Simulation summary

| Compound | Space group | System | Theory | Remark | Surface energy [J/m2] |
|---|---|---|---|---|---|
| Zn9Ga4Te11 | Pmm2 | (001) surface | r2SCAN+rVV10 | - | 0.6 |
| (010) Ag3Cd3In surface | Ama2, No. 40 | - | GGA-PBEsol | - | 0.7 |
| (110) MgZn3Se4 surface | I-42m, No. 121 | - | r²SCAN | - | 0.5 |
| BeGeP2 | I-42d | (102) surface | r²SCAN | - | 1.2 |
| (001) Zn2SnAs2I2 surface | P-4m2, No. 115 | - | r2SCAN+rVV10 | - | 0.1 |
| AgO | P42/mmc | (101) surface | r²SCAN | - | 0.6 |
| (110) NaLi2Ga surface | Fm-3m, No. 225 | - | r²SCAN | - | 0.5 |
| InGaAs2 | I-42d | (211) surface | r2SCAN+rVV10 | - | 0.9 |
| (103) ZnPtO2 surface | P-4m2, No. 115 | - | r²SCAN | - | 1.4 |
| (100) B20 cobalt monosilicide surface | - | non-spin-polarized | r²SCAN | - | 2.1 |
| (211) Be2PH surface | I-42d, No. 122 | - | r²SCAN | perhaps lowered by a distortion | 0.2 |
| (112) NaLi3CuAgSb2 surface | Pmm2, No. 25 | - | r2SCAN+rVV10 | - | 0.6 |
| (001) Rb2AsTe2 surface | C2/m, No. 12 | - | r²SCAN | - | 0.2 |
| (101) BaIrSi3 surface | I4mm, No. 107 | - | r²SCAN | - | 1.1 |
| (11-1) Y4ZrRh2N surface | C2/c, No. 15 | - | GGA-PBEsol | - | 1.4 |
| (104) Sc4Rh3Ir surface | I4/mmm, No. 139 | - | r²SCAN | - | 2.0 |
| (001) Hg2GeTe4 surface | I-4, No. 82 | - | r2SCAN+rVV10 | - | 0.3 |
| (0001) SnGe5O12 surface | P-31m, No. 162 | - | r²SCAN | - | 1.4 |
| BaPt3 | R-3m | (01-18) surface | r²SCAN | - | 1.1 |
| LiPd2As | Fm-3m | (331) surface | GGA-PBEsol | - | 0.9 |
| (101) K2MnV2O7 surface | P-421m, No. 113 | - | r2SCAN+rVV10 | - | 0.6 |
| (001) HfTeO5 surface | C2/c, No. 15 | - | r²SCAN | - | 1.2 |
| (110) Zn2AsCl surface | I-42d, No. 122 | - | r2SCAN+rVV10 | - | 0.5 |
| (21-30) Rb2K4O surface | P-6m2, No. 187 | - | r²SCAN | - | 0.1 |
| (1-10) CuGaGeSiAs2P2 surface | P1, No. 1 | - | r²SCAN | may be polar | 0.9 |
| (01-12) PtAlO2 surface | R-3m, No. 166 | - | r²SCAN | - | 1.5 |
| HfTiO4 | Pbcn | (011) surface | r²SCAN | - | 1.2 |
| Sn4TeSe3 | Pm | (001) surface | r2SCAN+rVV10 | - | 0.3 |
| K2ZnV2O7 | P-421m | (001) surface | r2SCAN+rVV10 | - | 0.5 |
| Ca3MgO | Pm-3m | (210) surface | r²SCAN | - | 0.7 |
| (001) Zn3Si2O7 surface | P21, No. 4 | - | r²SCAN | - | 1.0 |
| (023) LaSc2Te4 surface | Cmcm, No. 63 | - | r2SCAN+rVV10 | - | 0.6 |